Relaxed structures from a DFT study of Ga on As's site near the interface of Al2O3 on cation-terminated In0.5Ga0.5As(001)

They can include metastable forms and reference structures, such as a clean host or a free molecule. Learned potentials proposed many of the starting structures, and made any amorphous part.

A periodic cell (Al58As47Ga29H2In28O98), relaxed in r2SCAN:
262
Lattice="11.849 0 0 0 11.7451 0 0.4268 0.5867 31.418" pbc="T T T"
In 6.543 5.646 0.02
In 0.483 0.125 0.064
Ga 9.112 3.149 0.098
O 7.891 10.609 0.134
Ga 2.68 3.333 0.246
In 11.444 6.633 0.279
In 6.15 0.086 0.454
Ga 2.934 9.195 0.863
Ga 8.994 9.297 0.856
As 4.397 4.777 1.519
As 7.661 1.84 1.66
As 10.27 4.736 1.661
As 7.549 7.494 1.749
As 1.695 1.695 1.83
As 1.561 7.508 1.838
As 10.565 10.81 1.886
As 4.439 10.666 2.011
In 0.072 3.258 3.123
In 5.943 3.31 3.082
Ga 9.042 0.405 3.224
Ga 3.121 6.125 3.19
Ga 8.903 6.107 3.248
In 6.021 9.001 3.285
In 0.11 9.167 3.33
Ga 3.026 0.39 3.404
As 1.707 4.685 4.633
As 7.658 10.584 4.619
As 4.477 1.85 4.726
As 10.325 1.887 4.714
As 7.535 4.673 4.705
As 4.343 7.644 4.731
As 10.326 7.61 4.668
As 1.698 10.614 4.819
In 6.061 0.295 6.126
In 0.121 6.176 6.126
Ga 8.992 9.12 6.114
In 11.909 0.396 6.195
Ga 3.056 3.282 6.162
Ga 8.945 3.274 6.191
In 5.976 6.185 6.172
Ga 3.043 9.136 6.239
As 7.609 1.778 7.645
As 10.35 4.734 7.627
As 7.608 7.678 7.58
As 4.435 10.628 7.633
As 10.328 10.597 7.604
As 1.676 1.876 7.662
As 4.389 4.726 7.664
As 1.674 7.646 7.657
Ga 8.956 6.199 9.046
Ga 8.991 0.315 9.09
Ga 3.05 0.372 9.068
In 6.007 3.255 9.11
Ga 3.05 6.204 9.133
In 6.037 9.143 9.071
In 11.914 9.138 9.094
In 11.946 3.35 9.196
As 4.487 7.637 10.529
As 10.279 7.662 10.529
As 1.693 10.633 10.493
As 4.388 1.825 10.581
As 10.362 1.769 10.577
As 7.626 4.736 10.552
As 7.597 10.623 10.552
As 1.646 4.893 10.722
Ga 3.03 9.101 11.887
In 11.963 0.287 12.05
In 6.047 0.378 12.029
Ga 3.028 3.308 12.046
Ga 8.991 3.259 12.009
Ga 8.905 9.093 11.988
In 6.038 6.17 12.079
In 11.786 6.404 12.25
As 4.436 10.531 13.309
As 10.316 10.492 13.442
As 1.67 1.833 13.49
As 7.658 1.831 13.498
As 4.437 4.684 13.541
Ga 1.946 7.658 13.487
As 10.345 4.649 13.559
As 7.66 7.602 13.575
Ga 3.071 11.972 14.711
Ga 9.017 0.286 14.897
In 5.979 9.143 14.881
In 5.957 3.153 15.032
Ga 3.094 6.184 15.038
In 11.642 8.818 14.968
In 11.96 3.246 15.103
Ga 8.977 6.024 15.078
As 1.574 10.545 16.059
As 4.479 1.409 16.333
As 7.477 10.756 16.294
As 10.406 1.58 16.48
As 1.827 4.675 16.513
As 4.579 7.569 16.455
As 7.635 4.493 16.552
As 10.346 7.357 16.722
Ga 2.909 9.028 17.392
Ga 8.767 9.109 17.5
Ga 3.081 2.858 17.645
In 6.471 6.419 17.831
In 0.444 0.413 17.98
Ga 8.904 2.791 18.01
O 1.539 7.983 18.145
In 6.102 0.371 18.279
In 0.565 6.141 18.317
O 7.432 8.139 18.421
O 1.635 2.048 18.591
O 7.869 1.476 18.925
O 4.356 3.306 18.945
H 9.678 3.674 19.022
O 2.796 10.044 19.051
O 8.755 10.176 19.116
O 3.379 5.997 19.507
O 4.358 0.686 19.596
Al 1.367 8.975 19.572
O 5.735 10.225 19.66
O 0.756 4.579 19.775
Al 4.595 4.817 19.784
O 6.089 5.807 19.809
Al 7.242 9.29 19.769
O 11.514 9.311 19.82
O 11.678 11.739 19.926
Al 1.177 2.906 20.07
Al 10.208 10.623 20.117
Al 4.048 10.773 20.124
O 11.834 6.933 20.468
Al 4.406 2.226 20.578
Al 8.042 1.46 20.745
O 11.49 2.472 20.823
O 6.305 2.19 20.898
O 2.303 8.316 20.925
Al 3.123 6.799 20.99
O 9.606 0.471 21.108
O 2.629 2.904 21.087
O 7.216 8.202 21.205
Al 0.495 5.482 21.251
Al 11.036 8.315 21.325
O 4.779 4.007 21.375
Al 6.225 6.702 21.369
O 9.616 9.514 21.396
O 8.598 3.081 21.499
Al 11.457 0.814 21.613
O 3.215 10.607 21.781
Al 10.326 3.263 21.945
Al 6.738 3.678 21.908
O 7.377 11.911 21.918
O 2.158 5.646 21.992
O 4.575 6.915 21.982
O 4.338 1.178 22.173
O 10.99 4.888 22.231
O 1.277 0.905 22.38
Al 3.103 4.059 22.434
O 6.957 5.426 22.364
O 9.927 7.37 22.463
Al 8.528 8.537 22.494
O 0.369 9.033 22.509
Al 2.186 9.234 22.454
Al 6.018 1.073 22.612
Al 9.011 11.482 22.806
Al 2.902 12.088 22.815
O 10.895 11.422 23.013
O 11.041 2.312 23.261
O 6.552 2.684 23.359
Al 10.312 6.009 23.485
O 1.636 3.73 23.603
O 2.908 8.085 23.623
O 4.189 4.735 23.697
O 8.587 9.95 23.663
Al 1.065 2.043 23.786
Al 3.834 6.544 23.798
O 7.637 7.676 23.833
Al 11.837 10.206 23.806
O 8.869 1.153 23.951
Al 7.301 5.977 24.049
O 1.823 10.32 24.053
O 8.979 5.165 24.242
O 2.826 1.271 24.354
O 11.783 6.344 24.438
O 6.204 12.192 24.377
Al 7.363 1.766 24.603
Al 1.214 5.091 24.725
O 5.311 6.799 24.725
Al 10.342 1.671 24.905
Al 8.203 8.93 25.094
Al 2.43 8.967 25.087
O 12.12 1.433 25.234
Al 5.067 4.636 25.242
O 2.659 5.93 25.247
O 11.05 9.545 25.231
O 6.827 4.775 25.254
O 6.381 9.534 25.386
O 9.501 7.556 25.556
Al 8.565 4.132 25.715
Al 11.429 7.756 25.701
O 10.266 3.349 25.789
Al 3.719 1.451 25.879
Al 5.422 8.148 25.885
Al 6.105 11.214 25.856
O 4.653 3.014 25.967
O 7.86 2.509 26.068
O 1.272 8.304 26.207
O 3.754 8.745 26.209
O 1.064 4.292 26.31
O 9.775 12.234 26.277
O 4.599 11.794 26.539
O 8.615 9.694 26.691
Al 10.312 10.497 26.694
Al 0.766 1.038 26.843
O 4.557 5.352 26.903
Al 2.645 5.098 27.02
O 2.421 1.483 27.122
Al 11.447 3.66 27.095
Al 9.401 6.645 27.06
O 11.165 6.559 27.055
O 6.592 7.466 27.08
O 12.124 11.164 27.063
O 6.973 12.042 27.208
O 8.747 5.035 27.258
Al 8.485 1.268 27.372
Al 2.623 8.09 27.595
Al 4.883 3.656 27.739
O 11.576 2.062 27.872
O 1.942 6.446 27.982
Al 7.645 8.834 28.031
Al 5.619 6.328 28.128
O 3.13 3.804 28.21
O 10.837 9.448 28.212
O 4.185 7.556 28.41
O 6.067 9.709 28.433
Al 5.437 12.094 28.354
O 4.94 2.084 28.473
O 8.819 2.66 28.542
O 6.289 4.61 28.479
Al 12.132 6.204 28.456
O 8.881 7.461 28.468
Al 12.228 10.409 28.624
Al 8.034 4.215 28.725
O 11.773 4.492 28.689
O 1.976 9.516 28.69
Al 3.105 1.947 28.756
O 9.257 12.046 28.826
O 3.73 11.895 29.142
Al 10.581 1.407 29.233
Al 5.208 8.565 29.43
Al 10.003 8.475 29.462
O 8.445 9.499 29.521
O 6.206 7.117 29.744
O 11.449 7.186 29.684
O 11.771 11.769 29.722
Al 3.038 10.469 29.762
Al 8.091 11.158 29.793
O 6.533 12.021 29.834
O 1.744 2.132 29.92
Al 0.66 3.538 30.024
O 8.345 4.758 30.435
O 10.911 2.679 30.572
O 4.196 9.382 30.589
H 4.151 3.276 30.697
O 1.506 4.662 31.066
O 10.471 8.829 31.18
O 2.153 10.787 31.247

A periodic cell (Al58As47Ga29H2In28O98), relaxed in r2SCAN:
262
Lattice="11.849 0 0 0 11.7451 0 0.4268 0.5867 31.418" pbc="T T T"
In 6.54 5.623 0.016
In 0.468 0.114 0.053
Ga 9.109 3.133 0.1
O 7.882 10.593 0.129
Ga 2.671 3.305 0.235
In 11.441 6.6 0.27
In 6.14 0.064 0.451
Ga 8.983 9.275 0.844
Ga 2.919 9.173 0.857
As 4.396 4.737 1.508
As 7.661 1.809 1.652
As 10.27 4.711 1.662
As 7.546 7.465 1.741
As 1.692 1.663 1.822
As 1.559 7.465 1.82
As 10.559 10.778 1.88
As 4.436 10.63 2.005
In 0.063 3.215 3.115
In 5.938 3.265 3.068
Ga 9.033 0.365 3.215
Ga 3.117 6.081 3.173
Ga 8.894 6.073 3.238
In 6.014 8.96 3.275
In 0.092 9.108 3.306
Ga 3.018 0.346 3.389
As 1.706 4.636 4.62
As 7.649 10.541 4.613
As 4.48 1.794 4.709
As 10.321 1.837 4.705
As 7.535 4.623 4.684
As 4.344 7.588 4.717
As 10.305 7.572 4.67
As 1.698 10.538 4.78
In 6.056 0.245 6.127
In 11.894 0.295 6.143
Ga 3.06 3.222 6.136
In 0.102 6.115 6.103
In 5.979 6.126 6.148
Ga 8.968 9.081 6.121
Ga 8.936 3.225 6.178
Ga 3.04 9.075 6.213
As 7.607 1.725 7.641
As 1.677 1.76 7.581
As 4.408 4.659 7.633
As 10.335 4.678 7.608
As 1.661 7.591 7.623
As 7.588 7.616 7.585
As 4.436 10.548 7.626
As 10.31 10.549 7.607
Ga 3.061 0.32 9.026
Ga 8.967 0.261 9.107
In 6.014 3.2 9.114
In 11.918 3.188 9.087
Ga 2.998 6.092 9.057
Ga 8.968 6.158 9.05
In 11.872 9.036 9.065
In 6.025 9.073 9.094
As 1.648 4.674 10.534
As 7.628 4.701 10.541
As 4.426 7.507 10.546
As 1.601 10.619 10.461
As 4.403 1.727 10.563
As 10.341 1.716 10.576
As 10.308 7.571 10.554
As 7.604 10.531 10.58
Ga 3.269 9.326 11.606
In 6.045 0.303 12.044
Ga 3.037 3.241 11.985
Ga 9.004 3.248 12.024
Ga 8.976 9.049 12.029
In 11.913 0.273 12.119
In 6.082 6.119 12.12
In 12.002 6.226 12.051
As 4.363 10.477 13.406
As 1.656 1.845 13.48
As 7.64 1.81 13.483
As 4.466 4.601 13.495
As 10.392 4.676 13.518
As 10.298 10.495 13.522
As 7.678 7.595 13.583
Ga 1.521 7.427 13.853
Ga 3.026 0.295 14.776
Ga 8.989 0.308 14.892
Ga 3.171 6.109 14.949
In 6.001 9.094 14.934
In 6.006 3.167 15.028
In 11.933 3.25 15.116
Ga 9.053 6.067 15.075
In 11.807 9.017 15.085
As 1.588 10.73 16.245
As 4.506 1.46 16.335
As 7.459 10.775 16.304
As 10.381 1.585 16.496
As 7.671 4.542 16.532
As 1.817 4.706 16.489
As 4.543 7.539 16.452
As 10.359 7.458 16.718
Ga 2.904 9.059 17.403
Ga 8.762 9.137 17.52
Ga 3.088 2.908 17.641
In 6.482 6.451 17.829
In 0.447 0.508 18.049
Ga 8.896 2.823 18.003
O 1.537 8.008 18.154
In 6.096 0.398 18.294
In 0.508 6.192 18.283
O 7.402 8.188 18.431
O 1.643 2.142 18.607
O 7.863 1.506 18.93
O 4.366 3.339 18.945
H 9.665 3.702 19.024
O 2.83 10.026 19.092
O 8.762 10.209 19.131
O 3.407 6.035 19.514
O 4.342 0.716 19.602
Al 1.369 8.989 19.591
O 5.747 10.276 19.686
O 0.754 4.65 19.765
Al 4.614 4.849 19.786
O 6.112 5.832 19.812
Al 7.245 9.33 19.786
O 11.52 9.36 19.836
O 11.684 11.785 19.975
Al 1.179 2.983 20.08
Al 10.216 10.668 20.134
Al 4.053 10.8 20.146
O 11.82 6.987 20.476
Al 4.401 2.259 20.578
Al 8.042 1.49 20.75
O 11.495 2.526 20.823
O 6.303 2.212 20.904
Al 3.134 6.827 20.996
O 2.293 8.33 20.954
O 9.605 0.515 21.127
O 2.63 2.949 21.094
Al 0.493 5.54 21.248
O 7.221 8.234 21.215
Al 11.033 8.362 21.338
O 4.788 4.038 21.378
Al 6.234 6.73 21.372
O 9.616 9.565 21.419
O 8.594 3.116 21.503
Al 11.453 0.871 21.645
O 3.22 10.631 21.804
Al 10.324 3.305 21.943
Al 6.737 3.705 21.91
O 7.375 11.934 21.921
O 2.159 5.677 21.996
O 4.585 6.945 21.993
O 4.334 1.212 22.175
O 10.994 4.927 22.233
O 1.281 0.938 22.392
Al 3.104 4.094 22.438
O 6.962 5.453 22.369
O 9.925 7.41 22.475
Al 8.525 8.571 22.506
O 0.366 9.069 22.525
Al 2.184 9.26 22.472
Al 6.016 1.102 22.606
Al 9.008 11.505 22.811
Al 2.904 12.119 22.819
O 10.89 11.46 23.045
O 11.041 2.329 23.248
O 6.549 2.711 23.362
Al 10.314 6.044 23.489
O 1.638 3.758 23.61
O 2.91 8.11 23.64
O 4.192 4.761 23.699
O 8.579 9.978 23.681
Al 1.078 2.071 23.796
Al 3.837 6.57 23.802
O 7.634 7.697 23.841
Al 11.835 10.237 23.823
O 8.859 1.181 23.954
Al 7.313 5.996 24.051
O 1.819 10.343 24.076
O 8.988 5.184 24.244
O 6.194 0.471 24.376
O 2.829 1.297 24.361
O 11.787 6.371 24.441
Al 7.353 1.79 24.607
Al 1.215 5.116 24.731
O 5.307 6.812 24.743
Al 10.344 1.677 24.893
Al 8.201 8.946 25.103
Al 2.429 8.991 25.102
O 12.122 1.456 25.235
Al 5.072 4.663 25.243
O 11.048 9.558 25.24
O 6.834 4.793 25.256
O 2.662 5.946 25.259
O 6.378 9.548 25.396
O 9.5 7.568 25.56
Al 8.568 4.142 25.711
Al 11.431 7.774 25.707
O 10.264 3.354 25.781
Al 6.099 11.23 25.848
Al 3.723 1.468 25.883
Al 5.42 8.163 25.899
O 4.658 3.032 25.965
O 7.852 2.524 26.079
O 1.272 8.317 26.218
O 3.754 8.764 26.224
O 9.776 0.496 26.27
O 1.063 4.306 26.312
O 4.596 11.805 26.541
O 8.615 9.701 26.702
Al 10.31 10.505 26.7
Al 0.767 1.048 26.843
O 4.564 5.361 26.912
Al 2.649 5.107 27.022
O 2.422 1.493 27.124
Al 11.446 3.664 27.087
Al 9.404 6.648 27.058
O 11.168 6.564 27.052
O 6.596 7.473 27.087
O 12.122 11.174 27.065
O 6.969 12.049 27.203
O 8.758 5.034 27.26
Al 8.484 1.267 27.361
Al 2.623 8.096 27.6
Al 4.888 3.662 27.736
O 11.575 2.069 27.871
O 1.945 6.451 27.989
Al 7.651 8.832 28.037
Al 5.626 6.33 28.13
O 3.133 3.811 28.212
O 10.841 9.448 28.213
Al 12.134 6.202 28.448
O 4.188 7.56 28.411
O 6.078 9.71 28.449
Al 5.435 12.101 28.35
O 4.94 2.09 28.468
O 8.848 2.653 28.545
O 6.301 4.607 28.477
O 8.884 7.457 28.469
Al 12.227 10.417 28.623
Al 8.046 4.209 28.721
O 11.768 4.493 28.687
O 1.976 9.524 28.692
Al 3.107 1.955 28.758
O 9.249 12.036 28.813
O 3.732 11.901 29.147
Al 10.555 1.423 29.219
Al 5.211 8.564 29.435
Al 10.01 8.469 29.461
O 8.453 9.492 29.527
O 6.203 7.11 29.749
O 11.451 7.179 29.679
O 11.755 11.776 29.718
Al 3.04 10.473 29.762
Al 8.086 11.15 29.785
O 6.534 12.027 29.829
O 1.742 2.131 29.917
Al 0.653 3.533 30.018
O 8.346 4.742 30.436
O 10.907 2.676 30.573
O 4.193 9.38 30.588
H 4.143 3.245 30.689
O 1.5 4.649 31.068
O 10.471 8.806 31.184
O 2.146 10.779 31.246

A periodic cell (Al58As47Ga29H2In28O98, charge +1, net moment 1 μB), relaxed in r2SCAN:
262
Lattice="11.849 0 0 0 11.7451 0 0.4268 0.5867 31.418" pbc="T T T"
In 6.549 5.641 0.011
In 0.483 0.123 0.051
Ga 9.118 3.147 0.094
O 7.897 10.61 0.13
Ga 2.677 3.326 0.231
In 11.453 6.63 0.272
In 6.157 0.085 0.448
Ga 9 9.296 0.847
Ga 2.939 9.194 0.858
As 4.404 4.768 1.513
As 7.669 1.836 1.659
As 10.279 4.734 1.658
As 7.557 7.489 1.741
As 1.702 1.688 1.823
As 1.571 7.503 1.836
As 10.572 10.809 1.882
As 4.448 10.663 2.008
In 0.081 3.253 3.108
In 5.952 3.306 3.072
Ga 9.05 0.401 3.217
Ga 3.134 6.119 3.18
Ga 8.912 6.104 3.236
In 6.032 8.995 3.271
In 0.118 9.162 3.317
Ga 3.036 0.389 3.393
As 1.716 4.679 4.624
As 7.668 10.576 4.615
As 4.487 1.847 4.72
As 10.336 1.884 4.708
As 7.547 4.667 4.698
As 4.36 7.638 4.727
As 10.334 7.609 4.661
As 1.711 10.606 4.807
In 6.072 0.292 6.111
Ga 3.067 3.28 6.147
In 0.131 6.173 6.107
Ga 9.005 9.116 6.105
In 11.919 0.385 6.174
Ga 8.954 3.268 6.181
In 5.998 6.181 6.162
Ga 3.059 9.132 6.223
As 7.62 1.771 7.639
As 1.692 1.86 7.643
As 10.359 4.736 7.615
As 1.684 7.643 7.639
As 7.629 7.674 7.584
As 4.45 10.623 7.622
As 10.338 10.596 7.599
As 4.404 4.725 7.65
Ga 8.979 6.194 9.047
Ga 8.997 0.307 9.085
Ga 3.066 0.365 9.052
In 6.02 3.254 9.094
Ga 3.069 6.211 9.104
In 6.052 9.145 9.06
In 11.935 9.14 9.074
In 11.941 3.318 9.154
As 7.633 4.738 10.547
As 4.491 7.644 10.517
As 10.312 7.673 10.536
As 1.698 10.638 10.484
As 4.407 1.815 10.565
As 10.364 1.767 10.574
As 7.619 10.607 10.555
As 1.672 4.855 10.663
Ga 3.037 9.111 11.877
In 11.969 0.289 12.045
In 6.056 0.368 12.014
Ga 3.033 3.287 12.018
Ga 8.989 3.255 12.001
Ga 8.927 9.085 12.005
In 6.048 6.187 12.061
In 11.802 6.276 12.17
As 4.428 10.542 13.305
As 1.665 1.846 13.481
As 7.649 1.836 13.49
As 4.414 4.709 13.505
Ga 1.908 7.672 13.455
As 10.336 10.492 13.453
As 10.332 4.647 13.572
As 7.659 7.61 13.573
Ga 3.076 12.001 14.702
Ga 9.009 0.296 14.913
In 5.98 9.16 14.869
In 5.95 3.182 15.031
In 11.945 3.232 15.105
Ga 3.059 6.127 15.058
Ga 8.982 6.061 15.081
In 11.661 8.897 15.078
As 1.591 10.608 16.095
As 4.485 1.43 16.325
As 7.461 10.771 16.296
As 4.541 7.586 16.41
As 10.39 1.59 16.493
As 7.629 4.52 16.54
As 1.793 4.662 16.53
As 10.345 7.37 16.742
Ga 2.906 9.054 17.403
Ga 8.749 9.121 17.505
Ga 3.079 2.851 17.66
In 6.442 6.433 17.825
In 0.426 0.433 18.009
Ga 8.888 2.806 18.024
O 1.53 8.008 18.14
In 6.096 0.383 18.302
In 0.598 6.153 18.364
O 7.391 8.162 18.404
O 1.628 2.061 18.6
O 7.867 1.481 18.928
O 4.35 3.318 18.944
H 9.657 3.706 19.023
O 2.798 10.055 19.059
O 8.746 10.179 19.117
O 3.352 6.004 19.507
O 4.345 0.701 19.589
Al 1.361 8.993 19.58
O 5.732 10.248 19.661
O 0.755 4.58 19.793
Al 4.576 4.828 19.79
O 6.064 5.826 19.798
Al 7.231 9.298 19.774
O 11.504 9.312 19.816
O 11.674 11.739 19.944
Al 1.171 2.907 20.089
Al 10.201 10.627 20.128
Al 4.043 10.789 20.137
O 11.837 6.931 20.469
Al 4.403 2.235 20.588
Al 8.036 1.462 20.756
O 11.476 2.474 20.819
O 6.299 2.195 20.894
O 2.297 8.323 20.925
Al 3.113 6.806 20.999
O 9.597 0.471 21.113
O 2.628 2.905 21.094
O 7.21 8.204 21.199
Al 0.489 5.484 21.271
Al 11.03 8.316 21.326
O 4.772 4.012 21.374
Al 6.218 6.705 21.369
O 9.609 9.512 21.395
O 8.591 3.082 21.5
Al 11.444 0.826 21.639
O 3.21 10.609 21.783
Al 10.318 3.267 21.949
Al 6.736 3.676 21.912
O 7.367 11.909 21.918
O 2.154 5.65 22.001
O 4.569 6.916 21.98
O 4.335 1.172 22.17
O 10.982 4.889 22.241
O 1.273 0.907 22.382
Al 3.097 4.062 22.443
O 6.951 5.426 22.358
O 9.924 7.37 22.46
Al 8.523 8.536 22.494
O 0.364 9.037 22.506
Al 2.181 9.237 22.459
Al 6.011 1.066 22.622
Al 9.001 11.481 22.814
Al 2.896 12.087 22.821
O 10.885 11.419 23.021
O 11.036 2.295 23.249
O 6.544 2.68 23.359
Al 10.302 6.016 23.495
O 1.627 3.732 23.604
O 2.905 8.085 23.623
O 4.187 4.733 23.699
O 8.58 9.948 23.663
Al 1.068 2.043 23.793
Al 3.828 6.542 23.806
O 7.632 7.672 23.828
Al 11.832 10.205 23.81
O 8.858 1.157 23.951
Al 7.291 5.976 24.048
O 1.82 10.32 24.052
O 8.97 5.161 24.238
O 2.824 1.275 24.354
O 11.781 6.347 24.437
O 6.197 12.189 24.38
Al 7.353 1.766 24.611
Al 1.209 5.093 24.729
O 5.311 6.795 24.724
Al 10.337 1.665 24.904
Al 8.199 8.925 25.095
Al 2.429 8.968 25.089
O 12.116 1.433 25.234
Al 5.064 4.63 25.245
O 2.657 5.93 25.248
O 11.046 9.54 25.232
O 6.823 4.768 25.252
O 6.379 9.529 25.385
O 9.497 7.548 25.549
Al 8.561 4.129 25.712
Al 11.43 7.756 25.703
O 10.263 3.346 25.78
Al 3.717 1.447 25.883
Al 5.422 8.143 25.886
Al 6.101 11.207 25.858
O 4.653 3.008 25.968
O 7.855 2.508 26.076
O 1.271 8.303 26.208
O 3.754 8.741 26.209
O 1.062 4.29 26.31
O 9.771 12.23 26.273
O 4.594 11.788 26.541
O 8.614 9.686 26.692
Al 10.309 10.493 26.696
Al 0.762 1.036 26.844
O 4.557 5.347 26.904
Al 2.644 5.094 27.022
O 2.417 1.479 27.123
Al 11.443 3.657 27.091
Al 9.399 6.64 27.057
O 11.164 6.558 27.053
O 6.593 7.46 27.079
O 12.119 11.161 27.061
O 6.969 12.038 27.206
O 8.75 5.028 27.256
Al 8.482 1.26 27.37
Al 2.622 8.086 27.595
Al 4.884 3.651 27.74
O 11.573 2.061 27.872
O 1.941 6.443 27.983
Al 7.646 8.826 28.032
Al 5.62 6.322 28.127
O 3.129 3.799 28.211
O 10.835 9.444 28.212
O 4.185 7.552 28.409
O 6.07 9.705 28.433
Al 5.434 12.089 28.354
O 4.939 2.079 28.474
O 8.833 2.651 28.546
O 6.293 4.603 28.478
Al 12.13 6.2 28.452
O 8.881 7.454 28.467
Al 12.225 10.408 28.623
Al 8.039 4.207 28.722
O 11.768 4.489 28.687
O 1.973 9.513 28.691
Al 3.105 1.943 28.755
O 9.253 12.035 28.818
O 3.728 11.892 29.144
Al 10.566 1.412 29.226
Al 5.208 8.561 29.428
Al 10.005 8.469 29.461
O 8.444 9.488 29.527
O 6.206 7.112 29.742
O 11.448 7.179 29.683
O 11.764 11.771 29.719
Al 3.036 10.465 29.76
Al 8.089 11.149 29.788
O 6.533 12.016 29.833
O 1.747 2.133 29.923
Al 0.658 3.536 30.018
O 8.347 4.751 30.434
O 10.911 2.678 30.573
O 4.197 9.38 30.587
H 4.161 3.282 30.69
O 1.502 4.659 31.065
O 10.48 8.827 31.179
O 2.154 10.784 31.248
